{"formula": "Ti3Si", "sg": "Pm-3m", "xc": "r2SCAN meta-GGA", "magnetic moment [μB/atom]": 0.00}
{"formula": "Cu17Te3S10", "sg": "C2", "xc": "r2SCAN meta-GGA", "volume [Å³/atom]": 17.5}
{"formula": "K2ZnO2", "sg": "Ibam", "xc": "r2SCAN+rVV10", "formation energy [eV/atom]": -1.52}
{"formula": "Be4PoTe3", "sg": "Pmn21", "xc": "HSE06 hybrid DFT", "calculated least direct gap [eV]": 2.76, "calculated band gap with spin-orbit coupling [eV]": 2.16}
{"formula": "Rh4GeSbAs2", "sg": "Pm", "xc": "r2SCAN+rVV10", "magnetic moment [μB/atom]": 0.00}
{"formula": "Mg2Fe3Ni9P7", "sg": "P-6", "xc": "r2SCAN meta-GGA", "formation energy [eV/atom]": -0.53}
{"formula": "HoErTaB6", "sg": "P6mm", "xc": "r2SCAN+rVV10", "formation energy [eV/atom]": -0.81}
{"formula": "Tm8Te", "sg": "P-62m", "xc": "r2SCAN meta-GGA", "bulk modulus [GPa]": 50}
{"formula": "H6SiC2P2O6", "sg": "P63", "xc": "r2SCAN+rVV10", "volume [Å³/atom]": 10.7}
{"formula": "K2W3S4", "sg": "Pm-3m", "case": "(110) surface", "xc": "r2SCAN meta-GGA", "surface energy [J/m2]": 0.34}
{"formula": "Ti8GeSi7", "sg": "Pm", "xc": "r2SCAN meta-GGA", "magnetic moment [μB/atom]": 0.00}
{"formula": "K7LiPb8O12(11-20)", "sg": "R3", "xc": "r2SCAN meta-GGA", "surface energy [J/m2]": 0.44}
{"formula": "LiMnPd14S16", "sg": "P1", "xc": "r2SCAN meta-GGA", "volume [Å³/atom]": 17.5}
{"formula": "Mg2Ti3Pt23", "sg": "R-3m", "xc": "r2SCAN meta-GGA", "volume [Å³/atom]": 15.2}
{"formula": "HZO", "sg": "P-4m2", "xc": "HSE06 hybrid DFT", "calculated least direct gap [eV]": 6.03}
{"formula": "Hf3TaRu4", "sg": "Im-3m", "xc": "r2SCAN meta-GGA", "bulk modulus [GPa]": 225}